Task: estimate the LAK on r²SCAN geometries result for an H atom (of a hydroxyl; nearest O at 0.976 and 2.03 Å; its O has Zn at 2.09 Å (which has 4 O), Zn at 2.13 Å (5 O), In at 2.19 Å (6 O)) at interstitial H (charge -1; as a hydroxyl; nearest metals Zn at 2.3 Å, Zn at 2.5 Å, Zn at 2.6 Å, In at 2.7 Å and Zn at 3.0 Å) in non-crystalline In-Zn oxide of metal composition In:Zn = 1:3 (remark: such values missed their lab check, which had only other elements; a learned potential made the glass; it may ionize in a larger cell; metals trap two of the electrons, and in HSE06 such forms are almost never as stable as charge +1).
Answer: NQCC C_Q for ²H 0.269 MHz and ηQ 0.04

Task: estimate the PBEsol result for wurtzite ZnO with S on 4.17% of the anion sites (stress-free, Zn48O46S2 cell) (remark: not checked against measurements).
Answer: clamped static relative permittivity perpendicular to the c axis 10.09 and ε33^S (static) 11.03

Q: What does TASK on r²SCAN+rVV10 geometries give for a shorted capacitor of tetragonal (P4mm) PbTiO3 (001) between Pt(001) electrodes (21 cation planes thick, ending in PbO, fcc Pt strained to fit the film, abrupt single-domain model) (remark: the same calculation in r2SCAN+rVV10 missed its lab check; includes any change in the interface's bonding)?
A: The n-type SBH difference between polarization states (away from minus toward the electrode) is 0.44 eV.

Task: estimate the RPBE on rescaled r²SCAN geometries result for cleavage fracture on a (111) plane decorated with P_Al substitutional defects in cubic Al (space group Fm-3m) (3.63 P per nm² or 1 per 4 primitive cells of the plane, neutral cell, cut between atomic planes 2.30 Å apart) (remark: not checked against measurements).
Answer: change in rigid work of separation per P atom relative to the pure crystal -0.27 eV, critical stress σc for rigid cleavage, estimated at the r²SCAN peak-stress opening 9.81 GPa and relative change in maximum cleavage stress with respect to the pristine crystal, estimated at the separation where the r²SCAN traction peaks -9.2 %

Task: estimate the PBE0-D3(BJ) on a saddle from the learned potential OrbMol-v2 result for the bimolecular gas-phase insertion step SiCl2 + HfF4 → Hf(SiCl2F)F3 (remark: not checked against measurements; DFT didn't confirm this saddle).
Answer: electronic energy of the transition state for step 2 of 2 on the singlet pathway relative to the separated reactants -54.0 kJ mol⁻¹

Task: estimate the CCSD(T)//ωB97X-D3(BJ) result for the gas-phase dissociative electron attachment e⁻ + CHCl=CHCl → CHClCCl⁻ (as loosely held pieces) + H (parent molecule: (Z)-1,2-dichloroethylene) (remark: not checked against measurements).
Answer: thermochemical threshold Eth(0 K) 1.65 eV

Q: What does HISS give for substitutional N at the O site in a-InGaZnO with In:Ga:Zn = 1:2:1 (at an O site originally bonded to Zn at 1.93 Å, Zn at 1.94 Å, Zn at 2.01 Å, Ga at 2.02 Å) (remark: a learned potential made the glass; not checked against measurements, and a related check on crystals missed; one site in one model)?
A: The charge-state transition level (-/+) under the CBM is 1.39 eV and the charge-state transition level (-/+) referenced to the VBM is 2.11 eV.

Task: estimate the scalar-relativistic r²SCAN result for a pair of neutral Br and Ag atoms in vacuum (lowest electronic state found, positive if the Ag end is positive).
Answer: dipole at 1.3 Å internuclear separation 1.83 D, dipole at 1.4 Å internuclear separation 2.24 D, dipole at 1.5 Å internuclear separation 2.58 D, dipole at 1.6 Å internuclear separation 2.89 D, dipole at 1.8 Å internuclear separation 3.45 D and dipole at 2 Å internuclear separation 3.99 D

Q: What does DD-PBE0 on HSE06 geometries give for a B–C defect pair (B_{Si}–C_{O}) in low quartz (SiO2) (charge 0, spin 1/2, about C1 symmetry, nucleus: Si with 3 O at 1.62 to 1.63 Å and 1 C at 1.85 Å, 1.85 Å from the atom with the most spin) (remark: the isotropic part lacks core polarization)?
A: The A_iso(²⁹Si) is 62.5 MHz and the anisotropic ²⁹Si hyperfine constant b (A∥ = a + 2b) is -3.30 MHz.

Task: estimate the HSE06 on r²SCAN geometries result for 4H-SiC (P63mc) with Sn on 6.25% of the Si sites (3.0×10²¹ cm⁻³) (periodic array of neutral dopants, site beside 4 C (hexagonal), at the undoped r2SCAN lattice, site symmetry 3m, no spin-orbit coupling) (remark: not checked against measurements; another form is close in energy, and other methods may prefer it).
Answer: change in energy on doping of the lowest level arising from the conduction band edge splitting -0.094 eV, Bloch spectral weight of the lowest-lying level of the split CB edge 23 %, energy shift on doping of the second-lowest component of the split conduction band minimum 0.050 eV, unfolded spectral weight of the second-lowest component of the split conduction band minimum 44 %, doping-induced conduction band edge shift ΔEc for the third split level from the bottom 0.229 eV and spectral weight of the third-lowest level into which the conduction band edge splits 19 %

Q: What does scalar-relativistic Hartree-Fock give for an isolated pair of neutral Be and Sb atoms (lowest electronic state found, head-on collision, by centre-of-mass energy) (remark: not checked against measurements)?
A: The distance of closest approach at 1 eV is 1.909 Å, the distance of closest approach at 3 eV is 1.737 Å, the distance of closest approach at 10 eV is 1.440 Å, the distance of closest approach at 30 eV is 1.120 Å, the distance of closest approach at 100 eV is 0.815 Å and the distance of closest approach at 300 eV is 0.589 Å.

Q: What does RPBE//r²SCAN+rVV10 give for the reaction PCl2* → PCl* + Cl* (decomposition of an adsorbed fragment; the group's Cl moves to a surface Si atom that is two bonds from its site, and its P atom bonds to a surface Si atom that is two bonds from its site) at the two atoms of one dimer (Si-PCl2 and Si-Cl) on otherwise unpassivated Si(001)-(2×1) (2.36 nm² cell) (remark: r2SCAN+rVV10 missed its lab check on barriers; a bare dimer is flat rather than buckled in some state)?
A: The reaction barrier is 0.28 eV and the barrier for the reverse reaction is 1.02 eV.

Task: estimate the r2SCAN result for Zn at the bcc Mo Σ9 (221)[1-10] symmetric tilt GB (most stable site, one solute atom per 0.89 nm²).
Answer: closest Zn-Mo separation at the solute atom 2.44 Å, Bader charge of the zinc solute -0.44 e and atomic volume of the Zn solute (Voronoi) 14.6 Å3

Q: What does r²SCAN+rVV10 give for a regular Si-Si bond near the interface of SiO2 on relaxed Si0.25Ge0.75(001) (0.7 Å into the Si0.25Ge0.75 from interface 2, total charge 0, reaction: Si-Si + H2 → Si-H + H-Si) (remark: one path at one site in one model; a route with other bond changes is lower; not checked against measurements)?
A: The forward reaction barrier is 1.57 eV and the reverse energy barrier is 1.95 eV.

Task: estimate the a collision-limit estimate on ωB97M-V//PBE0-D3(BJ) result for the gas-phase reaction Si(NMe2)2(OH)2 → Si(NMe2)2(OH) + OH (remark: not checked against measurements).
Answer: log10 k∞ (s⁻¹), upper bound, 200 °C -44.0, log10 k∞ (s⁻¹), upper bound, 300 °C -33.1 and log10 k∞ (s⁻¹), upper bound, 400 °C -25.4

Q: What does rev-vdW-DF2 on r²SCAN+rVV10 geometries give for the reaction Si-O + HF → Si-F + H-O of one molecule with one Si-O bond in borophosphosilicate glass (Si28B6P4O75, B:P:Si = 3:2:14) (at the bond with the lowest transition state found) (remark: barely checked against measurements; the glass is a bond-switching model; probably about 0.2 eV too low, to judge by coupled cluster on molecules)?
A: The ΔE‡ relative to the molecule's lowest minimum beside the bond is 0.86 eV.